DFT results

Task: estimate the SevenNet-0 (machine-learned potential) result for trigonal Ni₃PtSi₂ (P3̄m1, no. 164).
Answer: incompressibility 231 GPa

Q: What does r2SCAN give for trigonal Ga₃P₂Sb (P3m1, no. 156) (in the unit cell of In₃P₂Sb)?
A: The incompressibility is 19 GPa.

Q: What does PBE give for Sc3InN4 (Pm-3m)?
A: The incompressibility is 188 GPa.

Q: What does PBEsol give for trigonal ordered Cd₀.₅Zn₀.₅Te (P3m1, no. 156)?
A: The incompressibility is 45 GPa.